crystal  space group  case  theory  remark  result
ordered Ga0.5Al0.5As0.5Sb0.5  P3m1, No. 156  substitutional Sn on the Ga site, 1 out of 9  PBE+D3  -  calculated HOMO-LUMO gap 0.000 eV
HfZrN  Cmmm  (100) surface, 7.5 Å film  DFT-PBEsol  -  work function 3.57 eV
AsGaMo(100)  I4mm, No. 107  8.2 Å thick film  DFT-r2SCAN  -  electronic DOS in a window of about ±0.2 eV centered on the Fermi energy 0.561 states/eV per atom
Br6Mg2Sn  C2/m, No. 12  two-dimensional structure, 1-layer slab  PBE0@PBE  -  calculated smallest valence-to-conduction band gap at the same k-point 4.761 eV
MoSSe  P-6m2, No. 187  neutral S-site vacancy, 24-atom host supercell, chemical potentials taken from the elemental phases  PET-OMat-S (machine-learned potential)  doubtful: it includes the strain energy of another functional's geometry  defect formation energy 2.95 eV
GeSb2Te4  R3m, No. 160  two-dimensional structure, 1-layer slab  rev-vdW-DF2  -  ΔEf -0.06 eV atom⁻¹
ordered Ge0.8Si0.2(100)  C2/m, No. 12  film thickness: 5.7 Å, termination: H  SevenNet-0 (machine-learned potential)  -  excess energy per unit surface area vs. the bulk and free H2 molecules 0.243 J/m^2
ordered Si0.5Ge0.1Sn0.4  R3m, No. 160  substitutional P on the Si site (site 4 of 5), x_P = 20%  DFT-PBEsol  -  unit cell dimension a 4.232 Å; c-axis lattice parameter 49.64 Å; mean dopant–neighbour distance over the 4 closest atoms 2.476 Å; relative variation of the volume per atom -0.395 %
ordered Zr0.5Ti0.5N  Pm, No. 6  substitutional Mo on the Ti site (site 1 of 3), 1 out of 6  DFT-PBE  -  electronic DOS in a window of about ±0.4 eV centered on the Fermi energy 0.413 states/eV per atom
ordered AlP0.75As0.25  R3m, No. 160  neutral interstitial Al, 48-atom host supercell, chemical potentials taken from the elemental phases  DFT-PBEsol  -  defect formation energy 3.53 eV
NbSe2  P6_3/mmc, No. 194  two-dimensional structure, 2-layer  r2SCAN+rVV10  -  electronic DOS in a window of about ±0.2 eV centered on the Fermi energy 0.874 states/eV per atom
ordered Sn0.125Ge0.75Si0.125  P3m1, No. 156  neutral Ge on the Sn site, 32-atom host supercell, chemical potentials taken from the elemental phases  DFT-PBE  doubtful: it includes the strain energy of another functional's geometry  defect formation energy -0.63 eV
Al3MnNi4  Im-3m, No. 229  -  DFT-PBEsol  not the ground state  incompressibility 175 GPa
In2Ga4SeS5  Cm  sheet, 1 layer  PBE0@PBE  doubtful  VBM depth below vacuum 6.88 eV
CoNiPd  P3m1, No. 156  -  r2SCAN+rVV10  -  electronic DOS in a window of about ±0.4 eV centered on the Fermi energy 1.003 states/eV per atom; spin polarization near the Fermi level -69.99 %; largest atomic spin magnetic moment 2.086 Bohr magnetons
c-BP(110)  -  8.0 Å thick film  DFT-PBE  -  surface energy per unit area 1.97 J/m^2